PET-MAD run on As2Ca6Se3 in C2/m, (1 0 -1)-oriented surface finished: adsorption energy of whole CO by a learned potential, which relaxed the structures = -0.57 eV